{"compound": "tetragonal Y6CuAl2", "space_group": "#136", "method": "r²SCAN", "unsigned quadrupole coupling constant (QCC) of Al [MHz]": 2.17, "highest nuclear quadrupole resonance frequency of aluminum [MHz]": 0.649}
{"compound": "tetragonal SmCo2P2", "space_group": "#139", "method": "r²SCAN", "samarium 5d occupation number per atom": 2.4, "cobalt 3d occupation number per atom": 8.0, "mean energy of the filled cobalt 3d states measured from the Fermi level [eV]": -2.24, "phosphorus 3p occupation number per atom": 3.6, "mean energy of the filled phosphorus 3p states measured from the Fermi level [eV]": -4.97}
{"compound": "monoclinic BaP2", "space_group": "#7", "method": "r2SCAN+rVV10", "me*[001] [mₑ]": 0.36, "b-axis electron effective mass [mₑ]": 0.57, "effective mass of electrons normal to the (100) plane [mₑ]": 1.1}
{"compound": "Sr2PdGa10", "space_group": "I4/mmm", "method": "r²SCAN", "average QTAIM atomic volume of Sr [Å³]": 19.2, "average QTAIM atomic volume of Pd [Å³]": 20.3, "average QTAIM atomic volume of Ga [Å³]": 20.1}
{"compound": "orthorhombic Ba3Ti2S7", "space_group": "#65", "method": "r2SCAN+rVV10", "mh* (∥ a) [mₑ]": 0.93, "b-axis hole mass mh,b [mₑ]": 1.9, "effective hole mass along the crystallographic c axis [mₑ]": 11}
{"compound": "monoclinic Ba3ScNp2O9", "space_group": "#8", "method": "r2SCAN+U", "E_above_hull [meV atom⁻¹]": 23, "ρ_calc [g/cm³]": 7.43}
{"compound": "trigonal La4Ag3Au2", "space_group": "#164", "method": "r²SCAN", "imaginary part of the interband dielectric function at 3 eV": 7.1, "imaginary part of the interband dielectric function at 5 eV": 6.5}
{"compound": "orthorhombic CaSn", "space_group": "#63", "method": "r²SCAN", "imaginary part of the interband dielectric function at 3 eV": 12, "imaginary part of the interband dielectric function at 5 eV": 6.4}